Simulation summary

MACE-MPA-0 (machine-learned potential) predicts that BaSc2ZrS4 in C2/m (remark: without LO-TO splitting) has a highest phonon wavenumber at q = 0 (without LO–TO splitting) of 312 1/cm. SevenNet-l3i5 (machine-learned potential) predicts that Sr2HfPbO6 in P4/mmm (remark: without LO-TO splitting) has a highest phonon wavenumber at q = 0 (without LO–TO splitting) of 717 1/cm.